DFT results

TaWNb2P4 (tantalum tungsten niobium phosphide) [#42], on the lattice of TaWMo2P4 | DFT (PBEsol) | resistivity at 300 K 15.3 μΩ cm
Zr-Pd-In compound ZrPdIn2 [#123] | DFT (PBEsol) | resistivity at 300 K 14.4 μΩ cm
Ba-Cu-Au compound Ba2CuAu [#160] | r2SCAN meta-GGA | resistivity at 300 K 34.2 μΩ cm
Nb-Mo-Al compound Nb3Mo3Al2 [#155], on the lattice of W3Mo3Al2 | r2SCAN meta-GGA | resistivity at 300 K 85.6 μΩ cm
LiAg2Si (lithium silver silicide) [#225] | DFT (PBEsol) | resistivity at 300 K 7.4 μΩ cm
Ir-Ni compound IrNi3 [#221] | r2SCAN meta-GGA | resistivity at 300 K 7.5 μΩ cm
Y-Cu-Al-Sn compound Y3CuAl3Sn2 [#189] | DFT (PBEsol) | resistivity at 300 K 30.6 μΩ cm
RuRh3 [I4/mmm] | DFT (PBEsol) | resistivity at 300 K 7.2 μΩ cm
Mo-Ir-Ni-Zn compound MoIrNiZn [#119] | DFT (PBEsol) | resistivity at 300 K 30.3 μΩ cm
Ta4NbMoC3 (tantalum niobium molybdenum carbide) [#156] | DFT (PBEsol) | resistivity at 300 K 17.8 μΩ cm
TiTaC (titanium tantalum carbide) [#109] | DFT (PBEsol) | resistivity at 300 K 28.2 μΩ cm
SrNi2P2 [I4/mmm] | DFT (PBEsol) | resistivity at 300 K 38.8 μΩ cm
Pd-Al compound Pd3Al2 [#139] | r2SCAN meta-GGA | resistivity at 300 K 6.7 μΩ cm
Nb-Mo compound NbMo5 [#123] | r2SCAN meta-GGA | resistivity at 300 K 5.5 μΩ cm
Ca4GeP [#123] | DFT (PBEsol) | resistivity at 300 K 31.9 μΩ cm
La2YSc [Pmmm] | DFT (PBEsol) (remark: doubtful: it relaxed to a cell whose proportions differ from the given one's by over 8%) | resistivity at 300 K 42.6 μΩ cm
RhNiAs (rhodium nickel arsenide) [#216] | DFT (PBEsol) | resistivity at 300 K 13.6 μΩ cm
Au-Cu-Zn compound AuCuZn2 [#59] | DFT (PBEsol) | resistivity at 300 K 6.2 μΩ cm
rock-salt titanium nitride [#225], +0.5% biaxial strain in the (001) plane | r2SCAN meta-GGA | resistivity at 300 K 17.4 μΩ cm [expt.: unstrained TiN (rock-salt, Fm-3m): resistivity 25 μΩ cm]
Ba-Zn-Ga compound BaZnGa [#44] | DFT (PBEsol) | resistivity at 300 K 106.5 μΩ cm
Ag-Au-In compound Ag5AuIn2 [#139] | DFT (PBEsol) | resistivity at 300 K 6.2 μΩ cm
nickel arsenic sulfide (NiAsS) [#31] | DFT (PBEsol) | resistivity at 300 K 24.3 μΩ cm
Sc-Y-Ir compound ScYIr4 [#216] | DFT (PBEsol) | resistivity at 300 K 83.9 μΩ cm
HfVCN [#187] | DFT (PBEsol) (remark: doubtful) | resistivity at 300 K 38.1 μΩ cm